r²SCAN on r²SCAN+rVV10 geometries predicts that a C atom (bonded to 3 H and C) of intact adsorbed BuSH on clean W(110) (coverage 0.88 per nm²) (remark: at best metastable, as a reacted form is lower) has a Bader charge of C (ground state) of 0.03 e.
r²SCAN-D4//ωB97X-D3(BJ) predicts that the reactant complex of the gas-phase protolysis MoCp2Cl2 + HI → MoCp2ClI + HCl (singlet) (remark: not checked against measurements) has an enthalpy at 298 K relative to the separated reactants of -37.2 kJ/mol.
DFT (r2SCAN) gives an O atom (bonded to 1 In, 1 Ga and 1 Zn; 3.00 Å from the defect) at interstitial H (charge -1; as a hydroxyl; nearest metals Ga at 2.5 Å, Ga at 2.6 Å, Ga at 2.6 Å, In at 2.8 Å and In at 2.8 Å) in amorphous indium gallium zinc oxide with an atomic ratio of In:Ga:Zn = 3:2:1 (remark: not checked against measurements; a learned potential made the glass; it may ionize in a larger cell; metals trap two of the electrons, and in HSE06 such forms are almost never as stable as charge +1; includes a lasting rearrangement of the glass; without the cell's charged background, about 0.2 eV higher per unit of positive charge; with the core hole its sign may differ) an initial-state O 1s binding-energy shift (relative to its element's mean in the defect-free film) of 0.05 eV and an initial-state O 1s binding-energy shift (relative to the same atom without the defect) of 0.23 eV.
PBEsol on HSE06 geometries gives the (Nb(Zr)–Fᵢ) defect complex in baddeleyite (zirconium oxide) (charge -2, spin 1, about C1 symmetry, nucleus: Nb with 7 O at 2.07 to 2.35 Å, part of the defect and with the most spin) a net spin on the atom (in its Voronoi cell) of 1.238 electrons.
HSE06 on r²SCAN+rVV10 geometries gives Ca-Nb co-doped h-BN-like GaN (16.7% Ca, 8.33% Nb of cation sites), constrained to be planar (stress-free, one quasi-random Ga36Ca8Nb4N48 cell) (remark: this method missed its lab check) a computed band gap (counting any defect levels) of 2.0 eV.
binary-encounter-Bethe (BEB) theory on G0W0 levels//ωB97X-D3(BJ) gives gaseous Ir(O2CH) (name: (formato)iridium) (remark: not checked against measurements; a ground state's spin is unsure) a peak total electron-impact ionization cross section of 13.1 Å² and an electron energy at the peak of the ionization cross section of 78 eV.
DD-PBE0 on HSE06 geometries gives Be on Ga's site next to a vacancy of Ga in β-Ga2O3 (C2/m) (charge -1, spin 1/2, on the Ga site with 4 O at a mean 1.84 Å and the Ga site with 6 O at a mean 2.00 Å, about C1 symmetry, nucleus: Ga with 4 O at 1.81 to 1.85 Å, 4.07 Å from the atom with the most spin) (remark: this charge is never the stable one; the ground state is unsure) a quadrupole coupling eQVzz/h of ⁶⁹Ga of -20.4 MHz and a net spin on the atom (in its Voronoi cell) of 0.001 electrons.
PBE0-D3(BJ)/SMD//B3LYP-D4 predicts that H₃O⁺-assisted hydrolysis of Zn(OH)(H₂O)₂–SH (a cluster mimicking ZnS) at the Zn–S bond in water (3 further explicit waters, etchant at 1 mol/L, hydrolysis) (remark: this method missed its lab check; the change with temperature is unreliable; the metal has fewer neighbors than in many solids, so may react far more easily than its film; the metal may hold too few waters; ωB97M-V's barriers on metals are below measured ones) has a log10 of the Eyring rate per bond in s⁻¹ (80 °C, 1 mol/L of etchant) of 3.2 and a log10 of the Eyring rate per bond in s⁻¹ (160 °C, 1 mol/L of etchant) of 5.0.
r²SCAN+rVV10 gives a surface Hf atom (bonded to 4 F and O, and to 2 N of the adsorbate; 0.4 Å above the adsorbate-free surface's top heavy atom) beside intact adsorbed Ta(NMe2)5 on fluorinated m-HfO₂(-111) at a coverage of 18.3 F atoms nm⁻² (coverage 0.76 per nm²) (remark: the surface is metastable, as it has a lower form; a bond of the surface opens) a shortest bond length Hf-F of 1.91 Å, a longest bond length Hf-F of 2.16 Å, a bond length Hf-O of 2.12 Å, a shortest bond length Hf-N (to the adsorbate) of 2.28 Å and a longest bond length Hf-N (to the adsorbate) of 2.36 Å.
rev-vdW-DF2 predicts that Al(CH₃)₃_ad → Al(CH₃)₂_ad + CH₃_ad on F-precovered Al₃Ta(110) (Al-term., 15.1 F_ad/nm²) (1.4 nm² cell) (remark: this method missed its lab check on clean surfaces' barriers; the surface itself rearranges; the layer rearranges into a lower form than its reference; the layer has a lower arrangement that the search missed; counts from the reactant's rearranged layer; the top may be too high, as its layer is in a higher form than the reactant's; the search may have missed a lower arrangement of the layer; may include a further rebuilding of the surface; the path may rise further; only an estimate, as no saddle converged) has an activation barrier from the adsorbed reactant of 0.78 eV.
RPBE predicts that W diffusion along the Σ5 (001) twist grain boundary in bcc Mo (remark: the same calculation in r2SCAN missed its lab check) has a migration barrier of the pair of substitutional W and a vacancy on Mo sites (along [310]) of 0.99 eV, a migration barrier of the pair of substitutional W and a vacancy on Mo sites (along [-130]) of 0.99 eV, a migration barrier of the W interstitial or interstitialcy (along [310]) of 1.35 eV and a migration barrier of the W interstitial or interstitialcy (along [-130]) of 1.35 eV.
r²SCAN+rVV10 gives a wurtzite ZnO (0001) slab model (space group P63mc, 7 cation layers, no substrate) (2×2 cell, with 2 × (OH⁻ added on the positive face and H⁺ added on the negative face), doped with 1 Ga for Zn and 1 N for O per 36 Å² cell, dopants in the outermost cation layer at the polarization's positive face) (remark: this method missed its lab check) a segregation energy from the film's middle (negative if favorable) of -0.315 eV per Ga.